Simulation summary

Calculations on a C atom (in CO2; bonded to 2 O, and to O of the surface) of reacted CO2 (inserted into a surface Si-O bond) on dried a-SiO$_2$ with strained, exposed Si atoms and 1.4 free OH groups per nm² (surface coverage 0.69 nm⁻²) with r2SCAN+rVV10 (remark: one small patch, and a learned potential made the glass; the surface is metastable, as it has a lower form; other products may be lower) yield a shortest C-O bond distance of 1.20 angstrom, a d$_{max}$(C–O) of 1.34 angstrom, an adsorbate–substrate bond distance d(C–O) of 1.35 angstrom and a z − z(top heavy atom of the adsorbate-free surface) of 0.1 angstrom.
With r2SCAN+rVV10, we obtain for a C atom (in a molecule with no bond to the surface; bonded to 2 O and C) of intact adsorbed CF3COOH on amorphous Al2O3 with 7.2 OH per nm² (coverage 0.90 per nm²) (remark: one small patch, and a learned potential made the glass; the surface is metastable, as it has a lower form; at best metastable, as a reacted form is lower) a shortest C-O bond distance of 1.22 angstrom, a d$_{max}$(C–O) of 1.27 angstrom, a d(C–C) of 1.55 angstrom and a z − z(top heavy atom of the adsorbate-free surface) of 0.1 angstrom.
With r2SCAN+rVV10, we obtain for a C atom (bonded to 2 O and C) of intact adsorbed acetic acid on amorphous InGaZnO$_4$ with 6.9 OH groups/nm² (surface coverage 0.86 nm⁻²) (remark: one small patch, and a learned potential made the glass; the surface is metastable, as it has a lower form) a shortest C-O bond distance of 1.25 angstrom, a d$_{max}$(C–O) of 1.30 angstrom, a d(C–C) of 1.49 angstrom and a z − z(top heavy atom of the adsorbate-free surface) of 0.2 angstrom.
Calculations on a C atom (bonded to 2 O and C) of intact adsorbed EtCOOH on bare (111)-oriented rhodium surface (surface coverage 1.01 nm⁻²) with r2SCAN+rVV10 yield a shortest C-O bond distance of 1.23 angstrom, a d$_{max}$(C–O) of 1.31 angstrom, a d(C–C) of 1.50 angstrom and a z − z(top heavy atom of the adsorbate-free surface) of 3.1 angstrom.